Simulation summary

Li11Mg (space group P-6m2), Zn substituting for Li (site 4 of 6), 1 in 44 | PBEsol | substitution energy E$_{sub}$: -0.11 eV
In6Al2P6SbAs (space group Cm) | LAK (remark: doubtful: it includes the strain energy of another functional's geometry) | formation energy from the elements: -0.46 eV per atom
RhRu (space group C2/m, monoclinic) | PBE | volume: 13.9 Å3/atom
Fe$_5$Mn (space group P2/m, monoclinic), (100) surface plane, 9.6 Å thick film | PBEsol (remark: doubtful) | magnetization M: 1.80 μ_B/atom